Calculated properties

- Zr2CrMnFe2 (space group Cmcm): PBEsol minimum optical phonon frequency ω_min at the Γ point (imaginary modes negative) 88.98 cm^-1
- half-Heusler MgCuSb (space group F-43m): r2SCAN minimum optical phonon frequency ω_min at the Γ point (imaginary modes negative) 165.9 cm^-1
- Ta3Ni (space group Pm-3n): SevenNet-0 (machine-learned potential) minimum optical phonon frequency ω_min at the Γ point (imaginary modes negative) 71.45 cm^-1
- AlNb2Mo (space group Fm-3m): PBEsol minimum optical phonon frequency ω_min at the Γ point (imaginary modes negative) 122.7 cm^-1
- C4H4I2ZnN2 (space group C2/c): rVV10 minimum optical phonon frequency ω_min at the Γ point (imaginary modes negative) 26.14 cm^-1
- Ag3PS4 (space group P-43m): PBEsol minimum optical phonon frequency ω_min at the Γ point (imaginary modes negative) 11.77 cm^-1
- AuBe5-type UNi5, +4.5% (111) biaxial strain: r2SCAN minimum optical phonon frequency ω_min at the Γ point (imaginary modes negative) 67.09 cm^-1
- NiAgPd2In2 (space group P3m1): PBEsol minimum optical phonon frequency ω_min at the Γ point (imaginary modes negative) 71.64 cm^-1